Calculated properties

Calculations on Na8Tl7PbNi8F48(0001) (P312, no. 149) with r²SCAN yield a γ_surf of 0.28 J m⁻².

Calculations on AlGe(2 1 0) (P2_1/c, no. 14) with r²SCAN yield a γ_surf of 0.72 J m⁻².

With r²SCAN, we obtain for ScNiB4(0 4 1) (Pbam, no. 55) (NSP calculation) a γ_surf of 2.01 J m⁻².

Calculations on ZrTaCo4(2 1 0) (F-43m, no. 216) with r²SCAN yield a γ_surf of 2.55 J m⁻².

Calculations on the (01-12) surface of Y18AgCu5Si6S42 (R3) with r²SCAN (remark: perhaps lowered by a distortion) yield a γ_surf of 0.73 J m⁻².

Calculations on Zr3O2(11-23) (R-3c, no. 167) with r²SCAN yield a γ_surf of 1.66 J m⁻².

With r²SCAN+rVV10, we obtain for BaAuGa(2 1 0) (P2_13, no. 198) a γ_surf of 0.94 J m⁻².

With r²SCAN, we obtain for skutterudite CeRu4Sb12(1 1 1) a γ_surf of 1.16 J m⁻².